DFT results

Ag2MgSiS4 (Pmn21) by PBE → hole mass (harmonic mean over directions) 1.065 m_e, shear modulus (Hill average) 17.46 GPa, Young's modulus (Hill average) 47.35 GPa, Poisson's ratio (Hill average) 0.356, longitudinal speed of sound in a polycrystal 4.582 km/s
NbTiCa2O6 (P4/mmm) by r2SCAN → density of states at the Fermi level 0.207 states/eV per atom
WTiHf2Si8 (C222), strained +3.38% in shear between [001] and [100] by r2SCAN → calculated band gap 0.00 eV
Mg5ZnO6 (C2/m), +2% biaxial strain in the (001) plane, other dimensions held by PBE → mean distance to the nearest neighbour 2.150 Å, shortest distance from Zn to its first shell of neighbours 2.179 Å, longest distance from Zn to its first shell of neighbours 2.198 Å
NbTaLi2O6 (R3) by HSE06 → calculated band gap 5.02 eV
Mo2WZrN4 (P-3m1), biaxial ε∥ = +1.2%, (0001) plane by PBE → lattice constant a 2.941 Å, lattice constant c 11.53 Å, density 10.05 g/cm³, mean distance to the nearest neighbour 2.197 Å, shortest distance from Mo to its first shell of neighbours 2.174 Å, longest distance from Mo to its first shell of neighbours 2.236 Å
Pd2Pt2SiGe3 (Pm) by PBE → energy of formation -0.50 eV per atom
Co5PtFeMn (Pmmm) by r2SCAN → calculated band gap 0.00 eV
Ni3CoSi8 (Pmmm), under 5 GPa by PBE (remark: doubtful) → density of states within about 0.4 eV of the Fermi level 0.171 states/eV per atom
ilmenite-type MnMgO3 by PBE+U → energy of formation -2.38 eV per atom
hexagonal gallium(II) sulfide, (0001) in-plane biaxial strain of -2.25%, no out-of-plane cell relaxation by LDA → calculated smallest direct gap 2.079 eV [lab value: unstrained GaS (hexagonal layered, P63/mmc): smallest direct gap = 3.1 eV]
NbMoV2O8 (Pmmm) by PBE → calculated band gap 0.00 eV